- Ni3S4 (I41/amd, tetragonal), cobalt substitutional on nickel (6-fold site), 1 in 12: DFT (PBEsol) ΔE_sub -0.48 eV
- Zr2CN (Pmmm, orthorhombic), sulfur substitutional on nitrogen, under +3% of biaxial strain in the (100) plane ({110} on the underlying cubic axes), 1 in 8: RPBE (remark: doubtful: it includes the strain energy of another functional's geometry) ΔE_sub 1.31 eV
- YRu3B2 (P6/mmm, hexagonal), titanium substitutional on yttrium, 1 in 6: DFT-LDA (remark: doubtful: it includes the strain energy of another functional's geometry) ΔE_sub 0.90 eV
- antiperovskite Ca3NSb, sulfur substitutional on antimony, 1 in 7: SevenNet-l3i5 (machine-learned potential) ΔE_sub -0.44 eV
- rock-salt SnSe, indium substitutional on tin, 1 in 16: r2SCAN meta-GGA (remark: doubtful: it includes the strain energy of another functional's geometry) ΔE_sub -0.09 eV
- delta-HfN, sulfur substitutional on nitrogen, 1 in 27: r2SCAN meta-GGA (remark: doubtful) ΔE_sub 3.04 eV
- InAl2P3 (P3m1, trigonal), cadmium substitutional on indium, under -2.4% of biaxial strain in the (0001) plane ({111} on the underlying cubic axes), 1 in 4: revTPSS (remark: doubtful: it includes the strain energy of another functional's geometry) ΔE_sub 0.74 eV
- AgCuAl3 (P3m1, trigonal), lithium substitutional on silver, 1 in 6: WC (remark: doubtful: it includes the strain energy of another functional's geometry) ΔE_sub 0.06 eV